Computed values

When a film of MoTe2 (0001) (P63/mmc) on SnSe (010) (Cmcm) is calculated with r²SCAN+rVV10, the work of separation is 0.43 J/m², the shortest distance across is 3.67 Å and the interface dipole is 0.02 eV.